Calculated properties

At the HSE06 hybrid DFT level, V_O in amorphous Sn-Zn-O (Sn:Zn = 2:1 at. ratio) (no. of sampled sites that can trap electrons: 12, Fermi level position: CBM) (remark: a learned potential made the glass; not checked against measurements) shows a percentage of sites with q = +2 as the lowest-energy charge state of 92 % and a percentage of sites with q = 0 as the lowest-energy charge state of 8 %.
At the HSE06 hybrid DFT level, an O vacancy in amorphous Ga-Zn oxide (Ga:Zn = 5:1) (32 sampled sites that can trap electrons, Fermi level at the conduction band minimum) (remark: a learned potential made the glass; not checked against measurements) shows a percentage of sites with q = +2 as the lowest-energy charge state of 12 %.